A surface Ir atom (bonded to 9 Ir, and to Si of the adsorbate; 1.2 Å below the adsorbate-free surface's top heavy atom) beside intact adsorbed SiF2 on Ir(111)-(2×2) with 0.25 ML of O in fcc sites (coverage 0.98 per nm²) was studied in r²SCAN+rVV10 (remark: a bond of the surface opens), where its shortest Ir-Ir bond distance equals 2.71 angstrom, its longest Ir-Ir bond distance equals 2.76 angstrom and its d(Ir–Si_ads) equals 2.36 angstrom.